Calculated properties

At the DFT (r2SCAN) level, CuAmSe2 in P3m1 shows a nearest-neighbour bond length d(Cu–Se) of 2.39 Å and a nearest-neighbour bond length d(Am–Se) of 2.86 Å.
At the DFT (r2SCAN) level, Sr3Pd2Sn3 in Cmcm shows a n(Pd 4d) per atom summed over filled states of 9.4, a centroid of the occupied Pd 4d PDOS (EF = 0) of -2.94 eV, a n(Sn 5s) per atom summed over filled states of 1.6, a centroid of the occupied Sn 5s PDOS (EF = 0) of -7.12 eV, a n(Sn 5p) per atom summed over filled states of 3.3 and a centroid of the occupied Sn 5p PDOS (EF = 0) of -1.91 eV.
According to r2SCAN shifted to the HSE06 gap, SrLa3MgAlO8 in Amm2 has a zero-frequency electronic refractive index of 1.99, an ε∞ of 3.97, a n(589 nm) of 2.03, an optical anisotropy Δn in the long-wavelength limit of 0.058, a birefringence (λ = 589 nm) of 0.060 and a constringence of 41.
According to r2SCAN+rVV10, B2S3 in R-3c has a mean atoms-in-molecules (AIM) charge on B of 1.75 e and a mean atoms-in-molecules (AIM) charge on S of -1.17 e.